* AlFeLa2O6 (R-3), under uniaxial strain of +1.2% in the [1-100] direction: DFT (PBEsol) (remark: doubtful) me* 2.03 m0
* C8GeSi7 (R3m): MACE-MPA-0 (machine-learned potential) C44 128.6 GPa, VRH Poisson's ratio 0.207, hardness (Vickers, empirical estimate) 23.03 GPa, polycrystalline longitudinal sound velocity 10.82 km s⁻¹, transverse sound velocity vt of the polycrystalline aggregate 6.578 km s⁻¹, ΘD (elastic) 980.2 K
* BaHf2O6Sr (P4/mmm), +2% biaxial strain in (100), no Poisson relaxation: GLLB-SC (remark: doubtful) reciprocal of the direction-averaged inverse hole effective mass 1.515 m0
* GaInO3 (R-3), +2.25% [1-100]/[11-20] shear strain: r2SCAN meta-GGA (remark: doubtful) reciprocal of the direction-averaged inverse hole effective mass 1.594 m0